Ag6AsPO8 [#195] by PW91 (remark: doubtful: it includes the strain energy of another functional's geometry) → ΔH_mix relative to Ag3PO4 (P-43n) and Ag3AsO4 (P-43n) 1.899 meV atom⁻¹